Sr6Mg7H26 in C2/m, monoclinic
functional: r²SCAN + SOC
spin-splitting energy ΔE (VB): 0.00 meV
spin-splitting coefficient αVB: 0.00 eV Å
conduction-band spin splitting: 0.00 meV
conduction-band spin-splitting coefficient α: 0.00 eV Å

GdCoC2 in Amm2, orthorhombic
functional: r2SCAN
elastic tensor component C11: 226 GPa
elastic tensor component C12: 83.2 GPa
elastic tensor component C13: 100 GPa
elastic tensor component C22: 385 GPa
elastic tensor component C23: 163 GPa
elastic tensor component C33: 321 GPa

YNiPdSn in F-43m, cubic
functional: r2SCAN
first-neighbor distance r(Ni–Sn): 2.86 Å
first-neighbor distance r(Pd–Sn): 2.86 Å
first-neighbor distance r(Y–Ni): 2.86 Å

Gd2AlGe2 in C2/c, monoclinic
functional: r2SCAN
number of electrons in occupied 5d states per Gd atom: 2.2
occupied Gd 5d band center relative to the Fermi level: -2.32 eV
number of electrons in occupied 4f states per Gd atom: 7.0
occupied Gd 4f band center relative to the Fermi level: -5.39 eV
number of electrons in occupied 3p states per Al atom: 2.0
occupied Al 3p band center relative to the Fermi level: -3.72 eV

Ca2Au15In2 in R-3m
functional: r2SCAN
E_f: -0.30 eV atom⁻¹

LaPd2Al3 in P6/mmm, hexagonal
functional: r2SCAN
bulk modulus B0: 113 GPa

CsPd2Hg in R-3m
functional: r2SCAN
average atomic basin volume of cesium from Bader analysis: 42.2 Å³
average atomic basin volume of palladium from Bader analysis: 24.5 Å³
average atomic basin volume of mercury from Bader analysis: 28.5 Å³

Tl2AgPuCl6 in P2_1/c, monoclinic
functional: r²SCAN+U
magnetic moment on the plutonium atom: 4.72 μB